DFT results

SiCl2* → SiCl* + Cl* on O-precovered, Si-terminated Mo3Si(110) (11.8 O/nm²), 1.35 nm² of surface per periodic cell; harmonic transition-state theory on r²SCAN+rVV10//rev-vdW-DF2 (remark: the same calculation in rev-vdW-DF2 missed its lab check on clean surfaces' barriers; the layer has a lower arrangement that the search missed; the saddle has no imaginary mode on a rigid slab; the surface itself rearranges; the layer rearranges into a higher form than its reference, and a lower one may exist; any barrier to entering the layer is left out); log10 of the probability of reaction per impinging gas molecule at 300 °C, provided the layer does not block it: 0.0
NH2- and NH-containing a-Si3N4 in a rearranged atomic configuration, one impact of a neutral 25 eV O atom, normal incidence, impact parameters 1.12 Å to N (4.2 Å deep) and 0.41 Å to Si (5.2 Å deep), slab at 0 K, depth measured from the topmost host atom, positive inward; r²SCAN molecular dynamics (remark: one trajectory, not a mean; a learned potential made the glass); distance from the projectile to the nearest atom at 22.2 fs: 1.74 Å; distance from the projectile to the nearest atom at 25.7 fs: 1.32 Å; distance from the projectile to the nearest atom at 31.1 fs: 1.15 Å; distance from the projectile to the nearest atom at 37 fs: 1.70 Å; distance from the projectile to the nearest atom at 65.2 fs: 1.52 Å; distance from the projectile to the nearest atom at 123.9 fs: 1.39 Å
MoOCl3 adsorbed on Zn-precovered Mo(110) with 14.3 Zn atoms per nm², 1.12 nm² of surface per periodic cell; r²SCAN+rVV10//rev-vdW-DF2 (remark: the same calculation in rev-vdW-DF2 missed its lab check on clean surfaces; an adsorbed state may be short-lived; it may split as it lands); change in adsorption energy relative to the clean surface (positive = weaker binding): 3.48 eV
amorphous InGaZnO_x (In/Ga/Zn molar ratio 1/3/6), Zn atom (with a share of the trapped electrons; neighbours O at 2.00, 2.02 and 2.05 Å; nearest metal Zn at 2.53 Å; 1.69 Å from the defect) at an O vacancy (charge 0; the missing O was bonded to 1 Ga and 3 Zn; nearest metals Zn at 1.7 Å, Zn at 1.7 Å, Zn at 1.9 Å, Ga at 2.1 Å and Ga at 3.3 Å); r2SCAN meta-GGA (remark: not checked against measurements; a learned potential made the glass; with the core hole its sign may differ); Zn 1s binding energy shift without final-state effects, relative to the Zn average in the defect-free film: 0.67 eV; initial-state ΔBE(Zn 1s) vs. the same atom without the defect: 0.38 eV
amorphous Ga-Zn oxide (Ga:Zn = 5:1), Ga atom (bonded to 6 O; 3.94 Å from the defect) at an O vacancy (charge +2; the missing O was bonded to 3 Ga; nearest metals Ga at 1.9 Å, Ga at 2.6 Å, Ga at 2.8 Å, Ga at 3.0 Å and Ga at 3.0 Å); r2SCAN meta-GGA (remark: not checked against measurements; a learned potential made the glass; includes a lasting rearrangement of the glass; without the cell's charged background, about 0.2 eV higher per unit of positive charge; with the core hole its sign may differ); Ga 1s binding energy shift without final-state effects, relative to the Ga average in the defect-free film: -0.16 eV; initial-state ΔBE(Ga 1s) vs. the same atom without the defect: 0.06 eV
aqueous species Ga(C5H8NO2)(H2O)4²⁺, octahedral, singlet, ligand bound by 1 amine N and 1 carboxyl O; ligand, in any protonation state: L-prolinate; B3LYP-D4/C-PCM with 12 explicit outer waters; average distance from gallium to the coordinated carboxyl oxygen: 1.970 Å; avg. d(Ga–N_amine): 2.067 Å; average Ga–OH₂ bond length: 2.010 Å; no. of H-bonds donated to outer H₂O: 8; number of HOH···solute hydrogen bonds from the outer waters: 3
Ge(001) with an overlayer of Al2O3, O atom (bonded to 2 Al at 1.82 to 1.88 Å and 1 Ge at 1.86 Å; 2.0 Å from the defect's centre; 1.7 Å into the amorphous Al2O3 from the interface) at a Ge dangling bond (backed by three Ge) with added F (charge 0; 0.1 Å into the amorphous Al2O3 from the interface) in a stack; r²SCAN ΔSCF on HSE06 geometries (remark: atoms' shifts narrowly missed their lab check; one small model of the interface; includes a wider rearrangement of the stack); O 1s core-level shift relative to the same atom in the defect-free structure: 1.84 eV
the reaction Si(CH3)3(N(C(CH3)(NCH3))(CH3))* → Si(CH3)2(N(C(CH3)(NCH3))(CH3))* + CH3* on Ni(111); harmonic transition-state theory on RPBE//rev-vdW-DF2 (remark: the reactant is unbound in this method, so this means little); log10 of the forward rate constant in s⁻¹ at 200 °C: 1.3; log10 of the forward rate constant in s⁻¹ at 300 °C: 3.2; log10 of the forward rate constant in s⁻¹ at 400 °C: 4.6
a-Ga-Zn-O (cation ratio Ga:Zn = 1:5), O atom (bonded to 1 Ga and 3 Zn at 1.83 to 2.14 Å), pristine, quenched model 7; HSE06 on r²SCAN geometries (remark: such values missed their lab check; a learned potential made the glass); oxygen-17 quadrupolar coupling C_Q: 2.56 MHz
TaC (space group Fm-3m), Y migration by the vacancy mechanism, on Ta's site, paired with a vacancy of Ta; r2SCAN meta-GGA; yttrium Bader net charge in the minimum-energy state: 1.73 e; Y magnetic moment in the lowest-energy configuration: 0 Bohr magnetons; ΔV_rel (ground state): 4.6 Å3; minimum Y-C distance in the ground state: 2.33 Å
amorphous InGaZnO_x (In/Ga/Zn molar ratio 2/1/3), Zn atom (with a share of the trapped electrons; neighbours O at 1.92, 1.97 and 1.97 Å; nearest metal In at 2.80 Å; 4.25 Å from the defect) at interstitial H (charge -1; as a hydroxyl; nearest metals Zn at 2.5 Å, In at 2.7 Å, Zn at 2.7 Å, Zn at 2.8 Å and In at 3.1 Å); r2SCAN meta-GGA (remark: such values missed their lab check; a learned potential made the glass; metals trap two of the electrons, and in HSE06 such forms are almost never as stable as charge +1; includes a lasting rearrangement of the glass); ⁶⁷Zn NQCC (C_Q): 27.9 MHz; asymmetry parameter η of the electric field gradient tensor: 0.39
wurtzite GaN (space group P63mc), Sr on Ga's site, charge 0, spin 1/2, about Cs symmetry, nucleus: Ga with 4 N at 1.92 to 1.96 Å, 1.96 Å from the atom with the most spin, mean of 2 alike; r²SCAN on HSE06 geometries; ⁶⁹Ga quadrupole coupling constant: 19.3 MHz; Voronoi spin population of the atom: -0.008 electrons
a-In-Ga-O (cation ratio In:Ga = 3:1), O atom (bonded to 3 In; 2.70 Å from the defect) at an O vacancy holding one H (charge -1; as H on metal; the missing O was bonded to 4 In; nearest metals In at 1.7 Å, In at 2.3 Å, In at 2.4 Å, In at 2.7 Å and In at 3.2 Å); r2SCAN meta-GGA (remark: such values missed their lab check; a learned potential made the glass; it may ionize in a larger cell; metals trap two of the electrons, and in HSE06 such forms are almost never as stable as charge +1); oxygen-17 quadrupolar coupling C_Q: 4.58 MHz; asymmetry parameter η of the electric field gradient tensor: 0.09
reaction Al(CH3)2ClI* + Cu* → Al(CH3)ClI* + Cu(CH3)* on Al/Cu-terminated θ-CuAl2(101); harmonic transition-state theory on optB88-vdW//rev-vdW-DF2 (remark: the same calculation in rev-vdW-DF2 missed its lab check on barriers); log10 of the forward rate coefficient in s⁻¹ per surface site at 200 °C, for unit coverages of the reactants: -1.4; log10 of the forward rate coefficient in s⁻¹ per surface site at 300 °C, for unit coverages of the reactants: 0.9; log10 of the forward rate coefficient in s⁻¹ per surface site at 400 °C, for unit coverages of the reactants: 2.6; log₁₀(k_−1/s⁻¹), reverse step, per site with θ = 1 for each reacting adsorbate, T = 300 °C: 1.0
reaction Ir(CH2CHCHCH)(Cp)* → Ir(Cp)* + CH2CHCHCH* on Ir(100); harmonic transition-state theory on RPBE//rev-vdW-DF2; log10 of the forward rate constant in s⁻¹ at 200 °C: 9.5; log10 of the forward rate constant in s⁻¹ at 300 °C: 10.1; log10 of the forward rate constant in s⁻¹ at 400 °C: 10.5; log₁₀(k_−1/s⁻¹), reverse step, per site with θ = 1 for each reacting adsorbate, T = 300 °C: 1.2
m-hafnium oxide, substitutional strontium on the hafnium site adjacent to substitutional nitrogen on the oxygen site, charge +2, spin 1/2, on the O site with 3 Hf at a mean 2.08 Å, about C1 symmetry, nucleus: Sr with 7 O at 2.27 to 3.03 Å and 1 N at 2.99 Å, part of the defect, 2.99 Å from the atom with the most spin; DD-PBE0 on HSE06 geometries; ⁸⁷Sr quadrupolar coupling constant C_Q: 135 MHz; Voronoi spin population of the atom: 0.001 electrons
beta-silicon carbide, substitutional copper on the silicon site, defect charge -1, spin moment 2 μ_B, concentration 1·10²⁰ cm⁻³, neglecting scattering by free electrons and holes; PBEsol (partly with r²SCAN force constants) + T-matrix and Boltzmann transport (remark: the same calculation in r2SCAN missed its lab check on dopants that give free carriers; the defect's scattering is probably a little low; leaves out scattering by the defect's spin or reorientation; may not be converged in the phonon mesh; rough, as its electronic state depends on the k-points; sensitive to a small gap between the defect's levels); lattice thermal conductivity κ_L at room temperature including only the force-constant perturbation of the defect: 114 W/m·K
β-gallium oxide, substitutional zinc on the gallium site adjacent to substitutional carbon on the oxygen site, global-minimum configuration found for each charge state; r2SCAN meta-GGA (remark: not checked against measurements); V_rel (q = +3, E_F = VBM): 7.3 Å3; V_rel (q = +3, E_F = CBM): 28.9 Å3; ∂E^f/∂ε_biax, (001) plane, tensile ε > 0, q = +3, E_F = VBM: -105 meV/%; dE_f/dε (uniaxial stress ∥ [100], tensile ε > 0, q = +3, E_F = E_VBM): -34 meV/%
a-Ga-Zn-O (cation ratio Ga:Zn = 2:1), H on metal at an O vacancy holding one H (charge -1; with two electrons trapped on metals); HSE06 on r²SCAN geometries (remark: such values missed their lab check, which had only other elements; a learned potential made the glass; some sites may ionize in a larger cell; some sites include a lasting rearrangement of the glass); magnitude of the ²H NQCC C_Q, 26-site average: 0.073 MHz; min abs(C_Q) for ²H over 26 sites: 0.036 MHz; ²H nuclear quadrupole coupling constant C_Q (absolute value, maximum over 26 sites): 0.096 MHz; ²H C_Q magnitude std. dev. (1σ, 26 sites): 0.017 MHz; mean absolute value of C_Q(H-2) over the 5 sites bonded to 1 Ga: 0.076 MHz; mean absolute value of C_Q(H-2) over the 8 sites bonded to 2 Ga: 0.076 MHz
tantalum hemicarbide (Ta2C) (space group No. 164), Ti solute, rich limits from the elemental reference phases or the onset of spontaneous vacancy formation, neglecting secondary compound phases; PBEsol on r²SCAN geometries (remark: not checked against measurements; a lower, disordered structure isn't counted; this route is in doubt); Q_int (equilibrium, Ta-rich, from the most stable site): 8.90 eV; Q_int (equilibrium, C-rich, from the most stable site): 9.90 eV
Ge(GeH3)(OH)2-GeH3 + F⁻ reaction in water (Ge-Ge cleavage, Ge cluster model), with 4 extra explicit water molecules and 1 M etchant, via an associative route; PBE0-D3(BJ)/SMD//B3LYP-D4 (remark: this method missed its lab check); G_rel of the reactant complex (RC) at 25 °C, with the infinitely separated reactants set to zero: 17.7 kJ/mol; ΔG‡(TS1) vs. separated reactants (Ge–F formation, 25 °C): 45.5 kJ/mol; free energy of intermediate 1 (adduct) at 25 °C with respect to the separated reactants: 38.8 kJ/mol; ΔG(TS2, Ge–Ge cleavage) vs. separated reactants at 25 °C: 104.1 kJ/mol; ΔG(IM2) relative to isolated reactants (bond cleaved, new group on central atom, T = 25 °C): 95.1 kJ/mol; free energy of the H-transfer transition state TS3 relative to the isolated reactants at 25 °C: 106.8 kJ/mol
cubic yttrium oxide (space group No. 206), substitutional zirconium on the yttrium site, charge 0, spin 1/2, on the Y site with 6 O at a mean 2.28 Å, about C3 symmetry, nucleus: Y with 6 O at 2.25 to 2.32 Å, 3.5 Å from the atom with the most spin, mean of 3 alike; HSE06 hybrid DFT; Voronoi spin population of the atom: 0.001 electrons; integrated s spin density inside the atomic PAW sphere: 0.001 electrons; N_d↑ − N_d↓ in the atom's PAW sphere: 0.001 electrons
Al2SbAs (space group P-4m2), O on As's site, an ordered alloy; r²SCAN+rVV10 with HSE06 band edges (remark: a further charge may be stable; this method missed its lab check); highest stable charge state: 1 e; lowest thermodynamically stable charge state: -1 e
H-transfer step from adsorbed CHCCHCHCCH to the Rh(100) surface, CHCCHCHCCH* → CHCCHCHCC* + H*; optB88-vdW//rev-vdW-DF2 (remark: not checked against measurements); surface reaction energy ΔE, each adsorbate in its own cell: 0.14 eV
otherwise clean Ge(001)-2×1, reaction GaCH3* → Ga* + CH3* (decomposition of an adsorbed fragment; the group's CH3 moves to a surface Ge atom that is three or more bonds from its site) bridging neighbouring atoms of two dimers in one row (Ge and Ge), 2.56 nm² cell; RPBE//r²SCAN+rVV10 (remark: r2SCAN+rVV10 missed its lab check on barriers); activation energy E_a: 0.77 eV; backward reaction barrier: 1.08 eV
insertion reaction RuCl4 + SiF2 → Ru(SiClF2)Cl3 in the gas phase; ωB97M-V//ωB97X-D3(BJ) (remark: this method missed its lab check on transition metals' reaction enthalpies; a ground state's spin is unsure); molar reaction enthalpy Δ_rH at T = 298 K: -265.7 kJ/mol; reaction Gibbs free energy (T = 100 °C, p = 1 bar): -203.7 kJ/mol; reaction Gibbs free energy (T = 200 °C, p = 1 bar): -186.7 kJ/mol; reaction Gibbs free energy (T = 300 °C, p = 1 bar): -169.9 kJ/mol; reaction Gibbs free energy (T = 400 °C, p = 1 bar): -153.2 kJ/mol
rutile-phase TiO2(110), bare, recoil ejection of O from the surface, outward normal impulse on the oxygen atom, bound to the surface via 3 titanium neighbors and recessed 1.11 Å from the highest atom, 1.15 nm² simulation cell at 0 K; PBEsol on r²SCAN geometries (remark: not checked against measurements); frozen-geometry removal energy E_rem of neutral O: 9.28 eV
zinc-blende cadmium telluride, substitutional phosphorus on the tellurium site adjacent to substitutional silver on the cadmium site, charge +2, atom: Ag with 1 P at 2.33 Å and 1 Te at 2.59 Å, part of the defect; HSE06 ΔSCF on r²SCAN geometries (remark: such values missed their lab check, which had only other elements); Ag 3d core-level binding energy shift relative to substitutional Ag on the Cd site in charge state -1: 1.45 eV
baddeleyite (zirconia), substitutional selenium on the oxygen site, net charge +2, at the O lattice position having 3 Zr atoms 2.05 to 2.16 Å away; r2SCAN meta-GGA (remark: such values missed their lab check); ΔE_B(O 1s) w.r.t. perfect bulk (initial-state approx., 1 atom, 2.3 Å from defect center): 1.77 eV; ΔE_B(O 1s) w.r.t. perfect bulk (initial-state approx., 1 atom, 2.4 Å from defect center): 0.83 eV; initial-state O 1s BE shift vs. pristine bulk (one atom at 2.7 Å from the defect center, lower-valued of 2 distinct environments there): 0.54 eV; initial-state O 1s core-level binding energy shift relative to the pristine crystal for an atom 2.7 Å from the defect center (higher value of 2 inequivalent site types at that distance): 0.68 eV; initial-state O 1s BE shift vs. pristine bulk (one atom at 2.8 Å from the defect center, lower-valued of 2 distinct environments there): 0.09 eV; initial-state O 1s core-level binding energy shift relative to the pristine crystal for an atom 2.8 Å from the defect center (higher value of 2 inequivalent site types at that distance): 0.48 eV
SiH3SiH2 adsorbed on Ru/Si-terminated CsCl-type RuSi(110) precovered with 14.4 Si per nm², 0.97 nm² cell; RPBE//rev-vdW-DF2 (remark: the same calculation in rev-vdW-DF2 missed its lab check on clean surfaces; the surface itself rearranges); ΔE_form (ref. SiH4(g) and H2(g)): 0.07 eV
product complex of the gas-phase ligand exchange SiH(N(CH3)2)3 + Zn(C2H5)2 → Si(CH2CH3)(N(CH3)2)3 + ZnH(C2H5), spin-zero state; PBE0-D3(BJ)//ωB97X-D3(BJ) (remark: not checked against measurements); 298 K enthalpy referenced to the isolated reactants: -73.1 kJ/mol
RhSi (space group Pnma), free-standing 0.61 nm diameter [100] nanowire, 12 atoms per repeat, as Rh6Si6; RPBE on rescaled r²SCAN geometries (remark: functionals differ widely on its moments); electronic density of states at the Fermi energy, N(E_F): 0.921 states/(eV atom)